compound, method, remark, thermodynamic threshold (T = 0 K) [eV]
gas-phase EI fragmentation pathway PtBr(CO) + e⁻ → [PtBr]⁺ + CO + 2e⁻, PBE0-D3(BJ)//ωB97X-D3(BJ), not checked against measurements, 12.00
gas-phase dissociative electron attachment e⁻ + MoCpMe(CO)3 → MoMe(CO)3⁻ + Cp, r²SCAN-D4//ωB97X-D3(BJ), not checked against measurements, 1.04
the gas-phase dissociative electron attachment e⁻ + SH(OMe) → SH + OCH3⁻, B2GP-PLYP-D3(BJ)//ωB97X-D3(BJ), not checked against measurements, 0.96
loss of H⁻ from GeHF₃ on gas-phase electron attachment to leave neutral GeF₃, B2GP-PLYP-D3(BJ)//ωB97X-D3(BJ), not checked against measurements, 3.07